Within rev-vdW-DF2, the band of the skeletal bend at Si bonded to C, two O and Si (mixed with the skeletal bend at CH2 bonded to two C; the lower in wavenumber of 2 such; one mode per cell) at the reacting site after the step Si-H* + Si(nPr)(OMe)3 → Si-Si(nPr)(OMe)2* + MeOH on Si(100)-(2×1), with one H on each dimer atom (1.2 nm² cell) (remark: not checked against measurements; the product may have lower forms; less sure, as it couples to atoms that were held) is found to have an IR band intensity per simulation cell (electric field along the surface normal) of 0.0 km/mol.

The band of the free S-H stretch of hydrogen-bonded SH2 bonded to Zn (one mode per cell) at the reacting site before the step S-H* + HfCl4 → S-HfCl3* + HCl on zincblende ZnS(110) surface with one H2S adsorbed per surface Zn atom and 1/3 of the molecules dissociated to SH + H (cell area 1.2 nm²) was studied in rev-vdW-DF2 (remark: not checked against measurements), where its IR band intensity per simulation cell (electric field along the surface normal) equals 0.0 km/mol.

Within rev-vdW-DF2, the band of the rock of CH3 bonded to N (the 3rd highest in wavenumber of 3 such; 4 modes per cell) at the reacting site after the step O-SiMe3* + ZrCp(NMe2)3 → O-Zr(C5H5)(NMe2)2* + SiMe3(NMe2) (earlier: SiMe3(NMe2) binds at O-H and loses NMe2 as HNMe2) on hydroxylated α-cristobalite SiO2(101) (single silanols, 4.9 OH/nm²) (cell area 1.6 nm²) (remark: not checked against measurements; the product may have lower forms) is found to have an IR band intensity per simulation cell (electric field along the surface normal) of 14 km/mol.

The band of the rock of CH3 bonded to Si (mixed with the rock of CH3 bonded to Si and W; the higher in wavenumber of 2 such; one mode per cell) at the reacting site after the step SiMe3(NMe2) → SiMe3* + NMe2* on clean W(110) (cell area 1.1 nm²) was studied in DFT (PBEsol) (remark: not checked against measurements; the product may have lower forms), where its IR band intensity per simulation cell (electric field along the surface normal) equals 0.0 km/mol.